[GFN1-xTB (tight binding)] rutile ruthenium oxide, +2% (001) biaxial strain: strain-induced change in total energy = 8.209 meV/atom, avg. in-plane stress (+ = tension) = 5.269 GPa